DD-PBE0 on HSE06 geometries gives N on O's site next to a vacancy of O in α-Al2O3 (R-3c) (charge 0, spin 1/2, about C1 symmetry, nucleus: Al with 5 O at 1.84 to 1.94 Å, 3.39 Å from the atom with the most spin) (remark: the isotropic part lacks core polarization) a ²⁷Al isotropic hyperfine coupling constant of 178 MHz and an axial part b of the aluminum-27 hyperfine interaction (A∥ = A_iso + 2b) of 14.1 MHz.